Q: What does r²SCAN+rVV10 give for a free-standing Hf₀.₅Zr₀.₅O₂ slab (parent phase: polar orthorhombic Pca21, orientation: (111), cation layers: 8) (polar axis [001], Hf planes alternating with Zr planes, O → 2 F substitution at a coverage of 4 per 45 Å² on each surface) (remark: not checked against measurements; includes the effect of the field from its faces' net charge)?
A: The excess energy per surface area (mean of both faces, relative to the crystal and free HF and H2O at 0 K) is -0.859 J/m² and the energy relative to the bulk monoclinic (P21/c) phase and free HF and H2O at 0 K is -113.4 meV per cation.

Q: What does one-shot HSE06 on r²SCAN+rVV10 orbitals and geometries give for a free-standing HfO₂ slab (parent phase: polar orthorhombic Pca21, orientation: (111), cation layers: 2) (bulk P along [001], 4 surface oxygen per face per 45 Å² cell replaced, each by 2 fluorine atoms) (remark: not checked against measurements; includes the effect of the field from its faces' net charge; it may have no barrier to the lower form; only metastable)?
A: The excess energy per surface area (mean of both faces, relative to the crystal and free HF and H2O at 0 K) is -0.612 J/m², the energy relative to the bulk monoclinic (P21/c) phase and free HF and H2O at 0 K is -357.0 meV per cation and the energy change from the bare film (per O replaced by 2 F, taking up HF and giving off H2O, negative if favorable) is -1.290 eV.